Relaxed structures from a DFT study of N on O's site near the interface of SiO2 on the polar faces of Al0.25Ga0.75N

They can include metastable forms and reference structures, such as a clean host or a free molecule. Learned potentials proposed many of the starting structures, and made any amorphous part.

A periodic cell (Al20Ga59H6N76O72Si33, charge +2, net moment 1 μB), relaxed in r2SCAN:
266
Lattice="11.4786 0 0 -0.4415 11.4701 0 0.8757 -0.6175 24.9292" pbc="T T T"
N 8.404 7.192 0.467
N 5.261 7.863 0.492
N 9.302 4.099 0.633
N 4.502 10.957 0.56
N 6.141 4.901 0.708
N 0.031 6.369 0.729
N 1.799 0.25 0.793
N 7.126 1.857 0.815
N 0.949 3.306 0.798
N 3.135 5.698 0.752
N 2.099 8.742 0.81
N 7.657 10.281 0.822
N 10.313 1.062 0.874
N 10.668 9.521 0.865
N 4.049 2.639 0.973
Ga 7.961 5.378 1.237
Ga 6.674 0.045 1.345
Ga 3.643 0.78 1.33
Ga 11.047 4.605 1.341
Ga 10.193 7.672 1.28
Ga 7.087 8.471 1.278
Ga 3.986 9.218 1.286
Al 0.534 1.556 1.417
Ga 8.938 2.325 1.363
Ga 2.683 3.894 1.445
Al 4.901 6.143 1.376
Al 9.374 10.802 1.42
Ga 5.835 3.145 1.468
Ga 1.725 6.923 1.482
Al 0.906 10.018 1.491
N 7.956 5.411 3.206
N 10.188 7.681 3.235
N 7.048 8.438 3.217
N 4.026 9.169 3.244
N 6.676 0.053 3.277
N 3.639 0.801 3.28
N 0.562 1.59 3.28
N 8.899 2.353 3.301
N 11.088 4.633 3.273
N 4.913 6.185 3.257
N 0.993 9.957 3.33
N 9.348 10.75 3.288
N 5.839 3.177 3.375
N 2.726 3.953 3.356
N 1.865 6.945 3.377
Ga 1.869 0.307 3.944
Ga 10.248 1.079 3.92
Ga 4.057 2.611 3.945
Ga 9.307 4.155 3.918
Al 6.244 4.939 3.918
Ga 0.043 6.416 3.947
Ga 8.418 7.183 3.896
Al 5.341 7.941 3.901
Ga 10.661 9.465 3.927
Ga 7.565 10.237 3.91
Ga 4.493 10.979 3.944
Ga 7.136 1.839 3.956
Ga 0.949 3.38 3.955
Al 3.185 5.689 3.959
Al 2.295 8.716 3.952
N 10.255 1.079 5.844
N 6.261 4.942 5.803
N 3.177 5.711 5.836
N 8.448 7.214 5.835
N 5.347 7.987 5.792
N 2.342 8.701 5.846
N 10.694 9.478 5.844
N 1.875 0.314 5.859
N 7.128 1.805 5.882
N 4.056 2.612 5.874
N 0.931 3.408 5.874
N 9.375 4.178 5.852
N 0.108 6.411 5.885
N 7.551 10.274 5.855
N 4.532 10.97 5.89
Al 6.704 0.057 6.488
Ga 3.644 0.812 6.505
Ga 0.543 1.594 6.494
Ga 8.918 2.364 6.459
Ga 5.84 3.155 6.496
Ga 2.722 3.915 6.479
Al 11.114 4.653 6.475
Ga 8.018 5.428 6.522
Ga 4.953 6.207 6.537
Al 1.866 6.94 6.453
Ga 10.223 7.708 6.489
Ga 7.11 8.475 6.514
Al 4.079 9.218 6.485
Ga 0.987 9.993 6.484
Ga 9.356 10.756 6.465
N 11.135 4.635 8.346
N 1.887 6.925 8.339
N 6.716 0.082 8.374
N 3.629 0.858 8.449
N 0.597 1.552 8.419
N 8.933 2.362 8.369
N 5.822 3.201 8.44
N 2.77 3.887 8.404
N 10.223 7.744 8.416
N 4.128 9.201 8.386
N 1.017 10.054 8.431
N 9.386 10.747 8.387
N 7.996 5.418 8.463
N 5.016 6.217 8.515
N 7.086 8.458 8.464
Al 1.9 0.333 9.035
Ga 10.257 1.079 8.989
Ga 7.169 1.883 9.033
Al 4.08 2.652 8.964
Ga 9.372 4.139 9.04
Ga 0.072 6.437 8.952
Ga 2.33 8.72 8.951
Ga 7.613 10.259 9.019
Ga 4.528 11.01 9.038
Ga 0.99 3.366 9.05
Al 6.29 4.925 9.146
Ga 3.229 5.654 9.068
Ga 8.466 7.215 9.118
Ga 10.722 9.512 9.089
Al 5.381 7.983 9.174
N 4.067 2.694 10.804
N 10.274 1.102 10.885
N 11.592 6.475 10.857
N 2.323 8.652 10.887
N 7.662 10.279 10.927
N 1.941 0.35 10.966
N 7.241 1.899 10.966
N 0.976 3.292 10.984
N 9.409 4.087 10.951
N 8.5 7.233 11.047
N 4.51 11 11.027
N 6.315 4.918 11.088
N 3.177 5.694 11.057
N 10.786 9.561 11.074
Al 1.831 6.915 11.242
N 5.318 8.066 11.152
Ga 3.735 0.948 11.412
Ga 6.77 0.111 11.537
Al 0.529 1.527 11.545
Ga 11.182 4.658 11.523
Al 9 2.349 11.575
Ga 5.82 3.082 11.596
Ga 1.133 10.023 11.571
Ga 9.405 10.82 11.557
Ga 2.726 3.858 11.693
Ga 8.154 5.404 11.694
Ga 10.292 7.723 11.746
Ga 7.194 8.531 11.702
Al 3.914 9.31 11.682
Ga 4.978 6.197 11.8
O 5.21 2.136 13.094
O 2.702 9.764 13.117
O 11.753 0.964 13.169
H 2.774 3.703 13.207
O 11.515 5.194 13.228
O 7.005 -0.053 13.297
O 9.33 2.133 13.264
H 10.537 7.864 13.251
O 8.823 5.392 13.374
O 7.575 8.919 13.456
O 5.149 6.016 13.611
O 9.156 11.042 13.722
Si 10.348 1.104 13.962
Si 7.578 10.418 14.029
Si 10.218 5.312 14.171
O 3.62 7.842 14.561
Si 5.381 2.468 14.67
Si 3.169 9.377 14.672
O 6.557 3.606 14.78
O 4.45 10.325 14.836
Si 4.325 6.425 14.933
O 10.262 4.029 15.144
O 3.929 2.904 15.244
O 3.08 5.391 15.159
O 10.299 6.588 15.204
O 10.731 1.507 15.483
O 5.858 1.219 15.566
O 1.29 3.299 15.558
O 7.036 10.533 15.558
Si 5.96 -0.368 15.766
Si 2.782 3.912 15.761
Si 11.213 3.015 15.933
O 2.117 9.494 15.894
O 7.939 5.692 15.953
Si 7.306 4.176 16.096
O 5.21 6.606 16.323
Si 9.15 6.754 16.31
O 8.861 8.36 16.509
O 8.317 3.086 16.73
O 11.187 9.677 16.726
O 6.122 4.334 17.209
Si 1.219 9.366 17.238
O 2.918 4.07 17.345
O 5.033 10.764 17.26
Si 9.707 9.453 17.365
O 10.829 3.199 17.511
O 8.888 10.835 17.596
Si 5.755 5.836 17.677
O 9.648 6.308 17.792
Si 9.286 3.078 18.035
O 1.293 7.922 18.03
O 1.75 10.453 18.342
O 7.072 6.365 18.536
Si 3.255 4.73 18.742
O 4.524 5.745 18.724
Si 5.655 -0.299 18.788
O 9.168 1.703 18.848
Si 8.764 0.162 18.905
Si 8.593 5.855 18.933
O 10.051 8.966 18.885
O 8.763 4.248 19.044
O 7.18 0.054 19.089
O 4.734 0.98 19.164
O 1.999 5.611 19.253
Si 1.573 7.146 19.438
O 4.83 9.784 19.576
O 3.569 3.461 19.674
Si 1.999 -0.439 19.85
O 2.248 1.153 19.89
Si 3.688 1.903 19.995
O 9.427 -0.5 20.238
O 2.838 7.913 20.159
Si 10.162 9.88 20.223
O 9.078 6.499 20.342
O 11.572 10.646 20.375
O 11.765 7.061 20.452
Si 3.733 9.184 20.554
O 2.675 10.367 20.877
Si 10.299 7.21 21.116
O 10.011 8.774 21.377
O 4.204 1.991 21.517
O 4.745 8.309 21.723
O 5.751 -0.097 22.151
Si 5.095 1.293 22.614
O 10.195 6.598 22.675
N 5.63 8.462 22.705
O 11.394 4.239 23.226
O 1.521 0.203 23.265
O 10.295 1.821 23.338
O 6.058 2.389 23.34
O 8.729 3.936 23.273
O 2.611 4.684 23.308
O 7.48 6.183 23.276
O 5.417 5.239 23.352
O 1.425 7.377 23.42
O 8.383 8.337 23.501
O 2.915 9.611 23.525
Ga 5.811 10.309 23.517
O 7.548 10.833 23.542
O 10.171 10.246 23.621
Si 10.159 3.364 23.742
Ga 6.979 3.948 23.706
Ga 0.993 5.58 23.691
Si 8.945 6.829 23.671
Si 6.008 6.883 23.664
O 3.973 6.979 23.699
Ga 11.298 0.435 23.83
O 4.031 0.733 23.764
Si 2.831 -0.332 23.962
Si 3.88 5.312 23.963
Si 2.728 8.069 24.013
Si 8.691 9.835 23.993
H 7.985 1.218 24.721
H 1.877 2.739 24.705
H 11.524 8.969 24.77
H 5 2.086 24.891

A periodic cell (Al20Ga59H6N76O72Si33, charge +3), relaxed in r2SCAN:
266
Lattice="11.4786 0 0 -0.4415 11.4701 0 0.8757 -0.6175 24.9292" pbc="T T T"
N 8.405 7.189 0.469
N 5.261 7.86 0.495
N 9.301 4.095 0.639
N 4.5 10.954 0.569
N 6.139 4.897 0.711
N 0.03 6.364 0.736
N 1.798 0.245 0.797
N 7.125 1.853 0.822
N 0.948 3.303 0.804
N 3.134 5.699 0.753
N 2.098 8.738 0.813
N 7.654 10.277 0.829
N 10.312 1.058 0.881
N 10.666 9.517 0.873
N 4.047 2.637 0.978
Ga 7.96 5.374 1.236
Ga 6.674 0.042 1.35
Ga 3.639 0.778 1.331
Ga 11.046 4.601 1.345
Ga 10.193 7.668 1.283
Ga 7.088 8.467 1.28
Ga 3.983 9.213 1.287
Al 0.533 1.552 1.42
Ga 8.938 2.321 1.366
Ga 2.681 3.894 1.445
Al 4.899 6.139 1.378
Al 9.373 10.799 1.422
Ga 5.834 3.141 1.471
Ga 1.724 6.92 1.486
Al 0.904 10.014 1.496
N 7.955 5.407 3.211
N 10.188 7.677 3.242
N 7.049 8.433 3.222
N 4.024 9.164 3.249
N 6.675 0.048 3.285
N 3.637 0.797 3.285
N 0.561 1.585 3.286
N 8.898 2.349 3.308
N 11.087 4.629 3.281
N 4.912 6.181 3.262
N 0.992 9.952 3.337
N 9.347 10.746 3.294
N 5.838 3.172 3.381
N 2.725 3.95 3.361
N 1.863 6.942 3.384
Ga 1.869 0.303 3.945
Ga 10.248 1.075 3.92
Ga 4.055 2.607 3.944
Ga 9.306 4.15 3.917
Al 6.243 4.935 3.917
Ga 0.043 6.412 3.948
Ga 8.418 7.179 3.896
Al 5.34 7.937 3.902
Ga 10.661 9.46 3.929
Ga 7.566 10.233 3.91
Ga 4.492 10.975 3.944
Ga 7.135 1.835 3.957
Ga 0.949 3.376 3.956
Al 3.184 5.685 3.96
Al 2.294 8.712 3.955
N 6.26 4.937 5.807
N 3.175 5.708 5.842
N 8.448 7.21 5.843
N 5.346 7.983 5.797
N 1.875 0.309 5.866
N 10.254 1.074 5.851
N 7.128 1.8 5.888
N 4.055 2.607 5.878
N 0.93 3.403 5.881
N 9.375 4.174 5.859
N 0.107 6.408 5.894
N 2.341 8.696 5.855
N 10.694 9.474 5.852
N 7.552 10.269 5.862
N 4.531 10.966 5.895
Al 6.703 0.051 6.487
Ga 3.644 0.808 6.504
Ga 0.544 1.588 6.492
Ga 8.917 2.359 6.457
Ga 5.839 3.149 6.491
Ga 2.723 3.91 6.475
Al 11.114 4.649 6.473
Ga 8.016 5.423 6.516
Ga 4.953 6.203 6.534
Al 1.866 6.936 6.454
Ga 10.224 7.704 6.489
Ga 7.109 8.472 6.511
Al 4.079 9.214 6.486
Ga 0.987 9.989 6.484
Ga 9.355 10.751 6.465
N 6.717 0.076 8.379
N 0.596 1.548 8.424
N 8.933 2.357 8.374
N 5.822 3.195 8.442
N 2.77 3.883 8.407
N 11.135 4.634 8.353
N 1.885 6.922 8.351
N 10.223 7.744 8.428
N 4.128 9.197 8.392
N 1.016 10.051 8.438
N 9.387 10.743 8.396
N 3.63 0.854 8.453
N 7.996 5.414 8.466
N 5.016 6.213 8.519
N 7.086 8.455 8.47
Ga 0.074 6.433 8.948
Al 1.902 0.33 9.038
Ga 10.259 1.075 8.991
Ga 7.168 1.878 9.03
Al 4.08 2.645 8.961
Ga 0.993 3.358 9.042
Ga 9.37 4.136 9.033
Ga 2.331 8.721 8.955
Ga 7.614 10.256 9.022
Ga 4.526 11.006 9.038
Al 6.286 4.918 9.139
Ga 3.231 5.649 9.065
Ga 8.464 7.212 9.111
Ga 10.729 9.512 9.094
Al 5.379 7.979 9.174
N 4.061 2.696 10.806
N 10.271 1.1 10.89
N 11.583 6.485 10.868
N 2.322 8.653 10.894
N 7.664 10.277 10.932
N 1.941 0.354 10.971
N 7.238 1.896 10.967
N 0.97 3.292 10.981
N 9.411 4.082 10.952
N 8.493 7.235 11.048
N 4.509 10.999 11.032
N 6.313 4.911 11.087
N 3.175 5.691 11.061
N 10.792 9.57 11.097
Al 1.834 6.92 11.243
N 5.317 8.064 11.157
Ga 3.734 0.948 11.422
Ga 6.761 0.109 11.54
Al 0.528 1.524 11.549
Ga 11.181 4.652 11.516
Al 8.991 2.343 11.586
Ga 5.815 3.079 11.598
Ga 1.149 10.032 11.604
Ga 9.399 10.822 11.579
Ga 2.725 3.86 11.686
Ga 8.135 5.405 11.685
Ga 10.279 7.728 11.729
Ga 7.182 8.534 11.711
Al 3.912 9.311 11.687
Ga 4.974 6.199 11.803
O 5.202 2.126 13.09
O 2.675 9.793 13.114
O 11.753 0.961 13.171
H 2.73 3.694 13.206
O 11.525 5.198 13.219
O 7.014 -0.052 13.296
O 9.337 2.14 13.271
H 10.475 7.882 13.255
O 8.847 5.374 13.351
O 7.581 8.925 13.46
O 5.162 6.006 13.608
O 9.158 11.046 13.732
Si 10.353 1.109 13.973
Si 7.58 10.422 14.044
Si 10.233 5.313 14.173
O 3.619 7.845 14.489
Si 5.378 2.469 14.667
Si 3.164 9.377 14.661
O 6.563 3.602 14.76
O 4.453 10.318 14.814
Si 4.321 6.437 14.916
O 10.286 4.042 15.148
O 3.074 5.404 15.138
O 3.932 2.924 15.236
O 10.296 6.609 15.174
O 10.738 1.517 15.489
O 5.845 1.217 15.562
O 1.299 3.305 15.566
O 7.026 10.537 15.565
Si 5.944 -0.37 15.766
Si 2.787 3.931 15.765
Si 11.226 3.019 15.95
O 7.939 5.713 15.902
O 2.138 9.467 15.901
Si 7.303 4.196 16.072
O 5.195 6.639 16.307
Si 9.143 6.774 16.29
O 8.871 8.38 16.488
O 8.323 3.12 16.711
O 11.211 9.659 16.72
O 6.116 4.367 17.176
Si 1.238 9.354 17.247
O 2.923 4.109 17.343
O 4.999 10.758 17.251
Si 9.726 9.462 17.356
O 10.825 3.209 17.518
O 8.923 10.854 17.574
Si 5.752 5.866 17.659
O 9.646 6.31 17.761
Si 9.274 3.095 18.03
O 1.319 7.917 18.048
O 1.766 10.453 18.337
O 7.08 6.393 18.5
Si 3.275 4.743 18.75
O 4.535 5.771 18.718
Si 5.657 -0.31 18.778
O 9.134 1.716 18.828
Si 8.772 0.165 18.883
Si 8.593 5.875 18.917
O 10.054 8.971 18.877
O 7.191 0.01 19.05
O 8.754 4.267 19.035
O 4.758 0.975 19.173
O 2.021 5.609 19.286
Si 1.582 7.142 19.461
O 4.828 9.77 19.569
O 3.617 3.463 19.654
Si 2.003 -0.423 19.838
O 2.259 1.169 19.862
Si 3.705 1.905 19.99
O 9.438 -0.485 20.219
O 2.839 7.916 20.199
Si 10.167 9.89 20.214
O 9.079 6.522 20.321
O 11.578 10.656 20.36
O 11.764 7.062 20.456
Si 3.724 9.201 20.554
O 2.679 10.39 20.873
Si 10.296 7.22 21.114
O 10.014 8.787 21.371
O 4.193 1.985 21.52
O 4.791 8.316 21.716
O 5.743 -0.107 22.153
Si 5.089 1.287 22.616
O 10.188 6.6 22.666
N 5.631 8.46 22.717
O 11.388 4.239 23.231
O 1.519 0.198 23.267
O 10.293 1.817 23.345
O 6.052 2.382 23.341
O 8.725 3.93 23.279
O 2.609 4.681 23.31
O 7.485 6.178 23.275
O 5.417 5.243 23.358
O 1.409 7.376 23.431
O 8.379 8.335 23.504
O 2.911 9.605 23.52
Ga 5.806 10.311 23.529
O 7.544 10.832 23.549
O 10.169 10.242 23.631
Si 10.156 3.359 23.747
Ga 6.976 3.937 23.709
Ga 0.991 5.575 23.696
Si 8.947 6.827 23.671
Si 6.02 6.877 23.669
O 3.958 6.981 23.685
Ga 11.297 0.431 23.834
O 4.03 0.726 23.77
Si 2.828 -0.338 23.964
Si 3.876 5.315 23.962
Si 2.717 8.066 24.017
Si 8.688 9.833 23.998
H 7.985 1.213 24.727
H 1.874 2.734 24.71
H 11.522 8.964 24.778
H 4.999 2.083 24.895

A periodic cell (Al20Ga59H6N76O72Si33, charge +1), relaxed in r2SCAN:
266
Lattice="11.4786 0 0 -0.4415 11.4701 0 0.8757 -0.6175 24.9292" pbc="T T T"
N 8.423 7.198 0.473
N 5.28 7.869 0.516
N 9.321 4.117 0.648
N 4.517 10.966 0.553
N 6.163 4.913 0.724
N 0.058 6.39 0.726
N 1.807 0.292 0.822
N 7.142 1.872 0.819
N 0.963 3.324 0.816
N 3.163 5.685 0.781
N 2.129 8.759 0.774
N 7.682 10.292 0.831
N 10.321 1.081 0.889
N 10.688 9.537 0.859
N 4.068 2.651 0.989
Ga 7.975 5.396 1.238
Ga 6.677 0.051 1.312
Ga 3.674 0.782 1.314
Ga 11.068 4.629 1.341
Ga 10.209 7.688 1.266
Ga 7.087 8.479 1.262
Ga 4.012 9.231 1.267
Al 0.542 1.578 1.429
Ga 8.946 2.341 1.366
Al 4.927 6.164 1.377
Al 9.392 10.815 1.419
Ga 5.853 3.16 1.466
Ga 2.701 3.9 1.46
Ga 1.761 6.954 1.46
Al 0.938 10.031 1.459
N 7.971 5.424 3.216
N 10.204 7.694 3.23
N 7.064 8.449 3.217
N 4.04 9.18 3.248
N 6.692 0.065 3.268
N 3.654 0.813 3.283
N 0.57 1.605 3.294
N 8.911 2.368 3.309
N 11.102 4.649 3.279
N 4.929 6.195 3.268
N 1.011 9.967 3.314
N 9.366 10.762 3.292
N 5.854 3.188 3.382
N 2.739 3.962 3.374
N 1.882 6.96 3.37
Ga 1.886 0.317 3.929
Ga 10.259 1.091 3.917
Ga 7.146 1.845 3.948
Ga 4.072 2.618 3.941
Ga 9.32 4.17 3.915
Al 6.257 4.951 3.915
Ga 0.062 6.433 3.934
Ga 8.432 7.199 3.887
Al 5.355 7.954 3.894
Al 2.313 8.73 3.94
Ga 10.683 9.476 3.913
Ga 7.577 10.248 3.894
Ga 4.509 10.988 3.929
Ga 0.961 3.394 3.957
Al 3.2 5.703 3.953
N 10.265 1.09 5.847
N 6.273 4.951 5.806
N 3.187 5.724 5.837
N 8.461 7.225 5.835
N 5.359 7.997 5.792
N 2.353 8.712 5.844
N 10.709 9.489 5.839
N 1.886 0.323 5.854
N 7.139 1.814 5.882
N 4.068 2.622 5.877
N 0.941 3.419 5.881
N 9.387 4.189 5.856
N 0.121 6.423 5.882
N 7.563 10.284 5.851
N 4.545 10.981 5.887
Al 1.877 6.952 6.445
Al 6.715 0.065 6.479
Ga 3.656 0.82 6.494
Ga 0.556 1.602 6.486
Ga 8.928 2.374 6.452
Ga 5.851 3.164 6.488
Ga 2.733 3.926 6.471
Al 11.125 4.665 6.47
Ga 8.029 5.44 6.516
Ga 4.965 6.218 6.529
Ga 10.236 7.719 6.479
Ga 7.122 8.486 6.504
Al 4.091 9.229 6.475
Ga 0.999 10.005 6.475
Ga 9.366 10.764 6.454
N 11.144 4.646 8.345
N 1.895 6.937 8.338
N 6.725 0.09 8.37
N 3.638 0.867 8.444
N 0.606 1.561 8.418
N 8.941 2.37 8.367
N 5.831 3.21 8.438
N 2.778 3.896 8.402
N 10.232 7.753 8.413
N 4.138 9.21 8.382
N 1.026 10.066 8.43
N 9.395 10.755 8.382
N 8.003 5.426 8.462
N 5.025 6.226 8.514
N 7.095 8.466 8.461
Ga 0.08 6.447 8.947
Ga 2.341 8.733 8.941
Al 1.912 0.345 9.032
Ga 10.266 1.087 8.98
Ga 7.176 1.891 9.025
Al 4.088 2.66 8.955
Ga 0.998 3.375 9.043
Ga 9.379 4.148 9.032
Ga 7.621 10.267 9.01
Ga 4.535 11.02 9.03
Al 6.295 4.932 9.141
Ga 3.238 5.663 9.058
Ga 8.474 7.223 9.111
Ga 10.73 9.521 9.079
Al 5.389 7.992 9.167
N 4.072 2.705 10.796
N 10.28 1.108 10.879
N 9.415 4.093 10.944
N 0.122 6.482 10.857
N 2.331 8.664 10.882
N 7.669 10.283 10.92
N 1.953 0.363 10.97
N 7.245 1.905 10.963
N 0.979 3.3 10.981
N 8.508 7.237 11.043
N 4.517 11.008 11.021
N 6.315 4.921 11.089
N 3.183 5.703 11.05
N 10.792 9.568 11.07
Al 1.841 6.928 11.229
N 5.324 8.071 11.151
Ga 3.753 0.962 11.428
Ga 6.776 0.113 11.529
Al 0.533 1.535 11.543
Ga 11.185 4.665 11.519
Ga 9.41 10.826 11.55
Al 9.004 2.355 11.566
Ga 5.821 3.083 11.591
Ga 1.139 10.034 11.556
Ga 2.731 3.868 11.682
Ga 8.155 5.407 11.684
Ga 10.299 7.729 11.742
Ga 7.199 8.535 11.695
Al 3.922 9.321 11.681
Ga 4.978 6.202 11.801
O 5.189 2.094 13.074
O 2.729 9.764 13.121
O 11.746 0.971 13.167
H 2.778 3.712 13.196
O 11.49 5.191 13.231
H 10.533 7.866 13.25
O 6.992 -0.062 13.291
O 9.322 2.133 13.256
O 8.798 5.369 13.372
O 7.57 8.917 13.452
O 5.122 6.016 13.616
O 9.145 11.042 13.713
Si 10.337 1.102 13.956
Si 7.566 10.416 14.027
Si 10.191 5.3 14.173
O 3.541 7.795 14.577
Si 5.352 2.413 14.66
Si 3.148 9.348 14.683
O 6.527 3.555 14.774
Si 4.29 6.4 14.943
O 4.463 10.238 14.886
O 10.244 4.02 15.149
O 3.892 2.846 15.21
O 3.07 5.341 15.172
O 10.258 6.58 15.2
O 10.706 1.496 15.481
O 5.812 1.165 15.564
O 1.265 3.277 15.569
O 7.035 10.525 15.558
Si 2.769 3.861 15.768
Si 5.508 11.055 15.81
Si 11.186 3.001 15.942
O 7.903 5.665 15.936
O 2.066 9.501 15.873
Si 7.272 4.148 16.086
O 5.177 6.59 16.328
Si 9.109 6.732 16.31
O 8.818 8.336 16.519
O 8.289 3.067 16.727
O 11.134 9.673 16.708
O 6.084 4.309 17.19
Si 1.168 9.356 17.222
O 2.94 3.984 17.348
O 5.048 10.723 17.308
Si 9.665 9.437 17.37
O 10.795 3.177 17.517
O 8.837 10.812 17.61
Si 5.719 5.806 17.679
O 9.609 6.272 17.784
Si 9.251 3.054 18.04
O 1.224 7.897 17.978
O 1.698 10.441 18.323
O 7.041 6.333 18.527
Si 3.224 4.681 18.744
O 4.494 5.697 18.725
O 9.132 1.678 18.847
Si 5.631 -0.356 18.854
Si 8.73 0.136 18.931
Si 8.56 5.832 18.938
O 10.024 8.95 18.883
O 8.727 4.223 19.047
O 7.153 0.03 19.14
O 4.709 0.939 19.185
O 1.951 5.578 19.177
Si 1.534 7.12 19.388
O 4.818 9.733 19.64
O 3.524 3.43 19.699
Si 1.985 -0.474 19.85
O 2.236 1.121 19.915
Si 3.676 1.869 20.032
O 2.791 7.889 20.071
Si 10.146 9.859 20.227
O 9.049 6.482 20.337
O 8.97 10.949 20.252
O 11.728 7.016 20.409
O 11.545 10.638 20.365
Si 3.708 9.108 20.613
O 2.633 10.313 20.861
Si 10.281 7.18 21.111
O 10.012 8.748 21.374
O 4.227 1.983 21.537
O 4.379 8.398 21.96
O 5.787 -0.077 22.163
Si 5.133 1.297 22.643
N 5.708 8.429 22.631
O 10.183 6.573 22.665
O 11.423 4.245 23.243
O 1.532 0.34 23.308
O 8.748 3.991 23.296
O 2.647 4.645 23.342
O 5.438 5.214 23.346
O 7.462 6.21 23.311
O 10.272 1.848 23.353
O 6.086 2.411 23.358
O 1.508 7.35 23.36
Ga 5.867 10.188 23.405
O 8.437 8.347 23.517
Si 5.959 6.965 23.627
O 2.797 9.669 23.573
O 10.199 10.274 23.621
O 7.568 10.838 23.565
Ga 6.982 4.005 23.706
Ga 1.046 5.579 23.689
Si 8.938 6.821 23.672
Ga 11.295 0.473 23.842
O 4.055 0.756 23.789
Si 10.169 3.393 23.757
O 4.03 6.931 23.778
Si 2.801 8.088 23.938
Si 2.823 -0.268 23.99
Si 3.924 5.272 23.986
Si 8.721 9.846 23.999
H 7.994 1.24 24.724
H 1.897 2.749 24.723
H 11.544 8.988 24.764
H 5.019 2.106 24.907
